Computed values

| Compound | Symmetry | Case | Theory | Remark | Volume [Å³ per atom] |
|---|---|---|---|---|---|
| LiAgIn2S4 | I-4 | - | GAM | - | 25 |
| Ni2CuAl | I4/mmm | - | PET-OMat-S (machine-learned potential) | - | 12 |
| LiThNSe | R-3m | - | DFT-HSE06 | - | 19 |
| Ba2Sr3Pd | Immm | -2.4% biaxial strain in the (001) plane | DFT-r2SCAN | - | 50 |
| LaZnPO | R-3m | -1.5% [11-20] uniaxial strain | DFT-r2SCAN | - | 18 |
| InAl3P2Sb2 | Cm | +2% (001) biaxial strain | DFT-r2SCAN | - | 26 |
| Zn2GaPN4 | I-4 | - | DFT-HSE06 | - | 11 |
| SrRhNiGa2 | I-4m2 | - | DFT-HSE06 | - | 19 |
| RbK2ReO4 | I-4 | +0.8% (001) biaxial strain | DFT-r2SCAN | - | 19 |
| NbPd2 | Immm | -2% biaxial strain in the (100) plane | DFT-HSE06 | - | 15 |
| La2Rh | R-3m | -1.6% (0001) biaxial strain | DFT-r2SCAN | - | 32 |
| Ti4ZnInN2 | P-6m2 | -1% [1-100] uniaxial strain | PET-MAD-S 1.6 (machine-learned potential) | - | 14 |
| Pb2HgSn3Se6 | C2/m | - | DFT-HSE06 | - | 28 |
| TaNb2Mo2Rh | I4mm | P = 8 GPa | DFT-r2SCAN | - | 16 |
| Co5Al2In | I4/mmm | - | DFT-HSE06 | doubtful | 13 |
| YCuGa5 | P4/mmm | - | DFT-r2SCAN | - | 18 |
| Al4AsSb3 | Amm2 | P = 1 GPa | PET-OMat-S (machine-learned potential) | - | 28 |
| CaPbTe2 | Cmmm | - | DFT (LDA) | - | 31 |
| ZnIn3AsTe4 | P1 | - | DFT (LDA) | - | 31 |
| A15 vanadium-gallium | - | - | optPBE-vdW | - | 14 |
| Fe2Al | I4/mcm | - | DFT-PBEsol | - | 12 |
| CdY2Ag | P4/mmm | +1.2% (001) biaxial strain | DFT-r2SCAN | - | 25 |
| Sn3Si2 | Imm2 | -0.5% [010] uniaxial strain | SevenNet-l3i5 (machine-learned potential) | - | 29 |
| Sc3Pd2Zn3Si | P-62m | - | DFT (LDA) | - | 16 |
| hR24-tungsten triboride | - | - | vdW-DF3-opt1 | - | 9 |
| MgCd4O5 | I-4 | -1.5% [001] uniaxial strain | r2SCAN+D4 | - | 15 |
| Nb2FePtSn2 | I-42d | - | DFT-PBEsol | - | 19 |
| SrNiGeZn2 | Cmcm | - | DFT-HSE06 | - | 19 |
| SrCaOTe | P63mc | - | HISS | - | 28 |
| Sr2Pt3Cu | R-3m | - | vdW-DF3-opt2 | - | 19 |
| CaMg2Cd3 | P4/mmm | - | DFT-r2SCAN | - | 23 |
| Zn3InAlSe3S3 | P1 | - | PET-OMat-S (machine-learned potential) | - | 24 |